Simulation summary

Task: estimate the optB88-vdW result for the (100) surface of orthorhombic Nb2AsP (space group Pmm2, orthorhombic) (thickness t = 11.8 Å) (remark: doubtful: it includes the strain energy of another functional's geometry).
Answer: γ_surf 2.4 J/m²

Q: What does PBEsol give for the (010) surface of monoclinic In6As5Sb (space group Cm, monoclinic) (thickness t = 6.5 Å)?
A: The γ_surf is 0.6 J/m².

Q: What does PBE give for the (11-20) surface of rhombohedral Mg2CdZn2S5 (space group R3m, rhombohedral) (thickness t = 7.9 Å) (remark: doubtful: it includes the strain energy of another functional's geometry)?
A: The γ_surf is 0.4 J/m².

Task: estimate the PBEsol result for the (010) surface of monoclinic ScAl2In3N6 (space group C2/m, monoclinic) (thickness t = 4.7 Å).
Answer: γ_surf 2.4 J/m²

Q: What does PET-MAD-S 1.6 (machine-learned potential) give for the (110) surface of AlSb (space group F-43m) (13.1 Å film)?
A: The γ_surf is 0.7 J/m².

Task: estimate the PBEsol result for the (100) surface of orthorhombic IrSbTe (space group Pca21, orthorhombic) (thickness t = 6.4 Å).
Answer: γ_surf 1.1 J/m²

Q: What does EAM (force field) give for the (111) surface of Nb (space group Im-3m) (7.6 Å film)?
A: The γ_surf is 2.5 J/m².
As measured, Nb (Im-3m) has a mean surface energy of 2.1 J/m² (high temperature, near melting point).

Q: What does r2SCAN give for the (101) surface of defect stannite zinc thiogallate (thickness t = 14.0 Å)?
A: The γ_surf is 0.6 J/m².

Task: estimate the PBE result for the (100) surface of chalcostibite copper antimony disulfide (thickness t = 9.2 Å).
Answer: γ_surf 0.3 J/m²

Task: estimate the optB88-vdW result for the (110) surface of gallium arsenide (GaAs) (thickness t = 22.4 Å) (remark: doubtful: it includes the strain energy of another functional's geometry).
Answer: γ_surf 0.7 J/m²
Experimentally, it has a surface energy of 0.86 J/m² (zinc-blende, (110) face).

Task: estimate the PBE result for the (100) surface of theta-alumina (thickness t = 17.2 Å) (remark: doubtful: it includes the strain energy of another functional's geometry).
Answer: γ_surf 0.6 J/m²
In experiments on Al2O3 (phase not stated), the mean surface energy is 0.905 J/m² (polycrystal).

Q: What does PBEsol give for the (001) surface of clinopyroxene magnesium metagermanate (space group C2/c, monoclinic) (thickness t = 7.6 Å) (remark: doubtful: the cells may differ in a second way, such as a distortion that only some of them made, so their differences needn't come from the stated change)?
A: The γ_surf is 1.4 J/m².